Simulation summary

Formula & Symmetry & System & Theory & Remark & Result & measured \\
\hline
3R-WS2 & R3m & +2.4% uniaxial strain along [1-100], other dimensions held & DD-RSH-CAM & - & theoretical smallest valence-to-conduction band gap at the same k-point 2.176 eV & unstrained WS2 (3R, R3m): smallest direct gap 2.06 eV (77 K, A exciton transition energy, exciton binding not added) \\
orthorhombic ZnP$_2$ & Pna2$_1$, No. 33 & - & HSE06 & - & theoretical electronic band gap 2.22 eV & ZnP2 (black modification (type 2)): band gap 1.6 eV (single crystal, 2 K, from C exciton series, E parallel to c) \\
rhombohedral SnSi$_3$ & R3m, No. 160 & under biaxial strain of -1.6% in the (0001) plane & HSE06 & - & theoretical smallest valence-to-conduction band gap at the same k-point 1.161 eV & - \\
hexagonal AuAgCs$_6$O$_2$ & P-6m2, No. 187 & - & HSE06 & - & theoretical electronic band gap 2.29 eV & - \\
Ge2BiInSe5 & Cm & - & optB86b-vdW & - & theoretical smallest valence-to-conduction band gap at the same k-point 0.684 eV & - \\
orthorhombic Ga$_2$IrSc & Cmcm, No. 63 & - & PET-OMat-S (machine-learned potential) & - & ΔE$_f$ -0.71 eV per atom & - \\
tetragonal Ga$_2$AgPTe$_2$ & I-4m2, No. 119 & - & r2SCAN & without LO-TO splitting & ω$_{max}$(Γ) 331 cm-1 & - \\
tetragonal Sn$_2$Sc$_2$La$_2$N & I4/mmm, No. 139 & - & PBEsol & without LO-TO splitting & ω$_{max}$(Γ) 362 cm-1 & - \\